1. half-Heusler NbIrSn: r²SCAN + SOC (remark: The undoped crystal's own electrons and holes change the coefficient by 10 μV/K or more up to 10¹⁸ per cm³ at 600 K and up to 10¹⁹ at 900 K, and the second set's often at heavier doping and lower temperature too. Those values, of which some even have their sign reversed, hang on the gap, and on giving electrons and holes the same relaxation time. HSE06 gives these bands a gap of 1.24 eV) undoped conductivity over relaxation time (600 K) 0.0053 ×10¹⁸ per Ω m s, undoped conductivity over relaxation time (900 K) 0.14 ×10¹⁸ per Ω m s
2. Ga2SbP (No. 122): HSE06 + SOC undoped conductivity over relaxation time (a, 900 K) 0.00088 ×10¹⁸ per Ω m s, undoped conductivity over relaxation time (c, 900 K) 0.00077 ×10¹⁸ per Ω m s